Computed values

[r²SCAN+rVV10] bare MgO(100) slab, etch step CF3I(g) → CF3 (on 2 Mg and 1 O) + I (on 2 Mg), with the surface's Mg-O parted (CF3I breaking its C-I bond), 1.41 nm² cell: E_HOMO (slab, before reaction, vs. vacuum) = -5.46 eV, pre-reaction lowest unoccupied energy level of the slab with respect to vacuum = -1.39 eV, change in outward dipole moment per cell from the initial surface to the transition state = -0.57 e Å
[rev-vdW-DF2] NiCl2* dissociation to NiCl* and Cl* on the Al/Ni-terminated NiAl(110) surface at a preadsorbed CH3 coverage of 7.5 nm⁻², 0.94 nm² cell (remark: this method missed its lab check on clean surfaces' barriers; the layer rearranges into a lower form than its reference; an adsorbed state may be short-lived; the layer has a lower arrangement that the search missed; the saddle has no imaginary mode on a rigid slab; the layer rearranges into a higher form than its reference, and a lower one may exist; the barrier may be too low, as DFT didn't follow the whole path): activation barrier for the back reaction starting from separately adsorbed products = 1.51 eV
[hybrid DFT (HSE06)] monoclinic Ga2O3, Ga-site Fe next to Ga-site In, charge 0, spin 5/2, on the Ga site with 6 O at a mean 2.00 Å and the Ga site with 6 O at a mean 2.00 Å, about C1 symmetry, nucleus: O with 2 Ga at 1.84 Å and 1 Fe at 1.97 Å, 1.97 Å from the atom with the most spin: ¹⁷O hyperfine coupling (Axx + Ayy + Azz)/3 = -15.8 MHz, ¹⁷O anisotropic HFCC A_aniso (A∥ = A_iso + 2A_aniso) = -1.93 MHz, ¹⁷O quadrupolar coupling constant CQ = 6.01 MHz, quadrupole asymmetry parameter = 0.14, integrated spin magnetization in the atom's Voronoi volume = 0.104 electrons, spin-up minus spin-down s occupation in the atom's PAW sphere = 0.009 electrons
[DD-r²SCAN] zinc-blende AlAs (F-43m), Al on As's site, net spin 2 μB at charge 0 and 1 μB at charge -1 (remark: such barriers missed their lab check, and real ones can be far lower): Marcus-theory energy barrier to electron capture, initial charge 0 = 0.48 eV, Marcus barrier for hole capture in charge state -1 = 0.78 eV
[PBEsol ΔSCF on HSE06 geometries] HfO2-on-GaN heterostructure with (0001) substrate orientation, Ga atom (bonded to 3 N at 1.87 to 1.88 Å; 0.0 Å from the defect's centre; 1.2 Å into the GaN from the interface at the Ga face (0001) of GaN) at a Ga dangling bond (backed by three N) (charge +1; 1.2 Å into the GaN from the interface at the Ga face (0001) of GaN) in a stack (remark: atoms' shifts narrowly missed their lab check; one small model of the interface): Ga 2p BE shift vs. the same atom without the defect = 1.42 eV, Ga 2p ΔBE, initial-state part (with defect minus without, same atom) = 1.44 eV, core-hole screening contribution to the Ga 2p shift with respect to the same atom in the absence of the defect = -0.02 eV
[hybrid DFT (HSE06)] 4H-SiC (P63mc), Si-site Be next to Si-site Sc, 4H polytype, charge 0, spin 1/2, on the quasi-cubic site of Si and the quasi-cubic site of Si, about C1 symmetry, nucleus: C with 4 Si at 1.88 to 1.89 Å, 2.88 Å from the atom with the most spin: smallest-magnitude principal value of the ¹³C hyperfine tensor = 9.16 MHz, intermediate-magnitude principal value of the ¹³C hyperfine tensor = 9.32 MHz, largest-magnitude principal value of the ¹³C hyperfine tensor = 20.2 MHz, core polarisation term of the ¹³C isotropic HFCC = -3.71 MHz
[hybrid DFT (HSE06)] an O vacancy near the interface of amorphous ZrO2 on amorphous Al2O3, 0.1 Å into the amorphous Al2O3 from interface 1, at a site bonded to 2 Al + 1 Zr (remark: one site in one model; the glass itself may hold the carrier; this method missed its lab check): vertical transition level relative to the a-ZrO2 valence band maximum, q = -1 → 0 = 3.64 eV, reorganization energy in the final charge state, q = -1 → 0 = 1.01 eV, ΔQ between the relaxed geometries of charge states 0 and -1 = 3.5 amu^½ Å
[B2GP-PLYP-D3(BJ)//ωB97X-D3(BJ)] gas-phase dissociative electron attachment e⁻ + Hf(OMe)4(SMe2) → Hf(OMe)4⁻ + Me2S (remark: not checked against measurements): thermodynamic threshold energy at 0 K = 1.31 eV
[DFT (r2SCAN)] antipolar o-HfO2 (Pbca) with 6.25% Sc cation substitution compensated by 1.56% vacancies on the O sublattice, clamped to the polar phase's (001) plane at -2% biaxial strain, in its own lowest orientation, one quasi-random Hf30Sc2O63 cell (remark: not checked against measurements): shortest lattice parameter of the pseudocubic cell = 4.929 Å, intermediate-length cell edge in the pseudocubic setting = 5.135 Å, max(apc, bpc, cpc) = 5.236 Å
[PBEsol on HSE06 geometries] Si, Ga at a substitutional site next to Pt at a substitutional site, charge 0, spin 1/2, about Cs symmetry: total net spin on gallium atoms = 0.02 electrons, total net spin on platinum atoms = 0.17 electrons, total net spin on silicon atoms = 0.81 electrons
[detailed balance with unit sticking on rev-vdW-DF2] Pt(111) slab with adsorbed atomic F (remark: this method missed its lab check on binding energies): desorption rate constant at 200 °C, log10(k/s⁻¹) = -18.6, desorption rate constant at 300 °C, log10(k/s⁻¹) = -12.9, desorption rate constant at 400 °C, log10(k/s⁻¹) = -8.9
[RPBE] cubic SrF2 (Fm-3m), fluorite-type structure, in tension along [100], other stresses relaxed (remark: past the first instability in r2SCAN): true tensile stress σ at ε = 17.5% = 14.8 GPa, true tensile stress σ at ε = 20% = 16.6 GPa, true tensile stress σ at ε = 22.5% = 18.3 GPa, true tensile stress σ at ε = 25% = 19.9 GPa, true tensile stress σ at ε = 27.5% = 21.3 GPa, true tensile stress σ at ε = 30% = 22.6 GPa